DFT results

- bond scission of adsorbed CH3NCH2 that gives CH3NCH* and H* on molybdenum (321): rev-vdW-DF2 dTS(C-H), breaking bond 1.51 Å, magnitude of the TS imaginary frequency with the slab atoms held fixed 985 1/cm, net adsorbate charge at the transition state from Bader analysis -0.90 e, E_ZPE(TS) − E_ZPE(IS) -0.12 eV
- bond scission of adsorbed CH2CHC(CCH)CHC that gives CHCHC(CCH)CHC* and H* on ruthenium (10-15): rev-vdW-DF2 dTS(C-H), breaking bond 1.57 Å, magnitude of the TS imaginary frequency with the slab atoms held fixed 820 1/cm, net adsorbate charge at the transition state from Bader analysis -1.50 e, E_ZPE(TS) − E_ZPE(IS) -0.11 eV
- the reaction CH3NC(CH3)O* + O* → CH3C(O)NCH2* + OH* on Ir(111): rev-vdW-DF2 dTS(C-H), breaking bond 1.38 Å, TS H···O distance (bond formation) 1.35 Å, magnitude of the TS imaginary frequency with the slab atoms held fixed 1478 1/cm, net adsorbate charge at the transition state from Bader analysis -0.99 e, E_ZPE(TS) − E_ZPE(IS) -0.17 eV
- cyclo[C(CH2CH3)CH2CH2CH2CH]* → cyclo[C(CH2CH3)CH2CH2CHCH]* + H* on Rh(211): rev-vdW-DF2 dTS(C-H), breaking bond 1.48 Å, magnitude of the TS imaginary frequency with the slab atoms held fixed 826 1/cm, net adsorbate charge at the transition state from Bader analysis -0.02 e, E_ZPE(TS) − E_ZPE(IS) -0.13 eV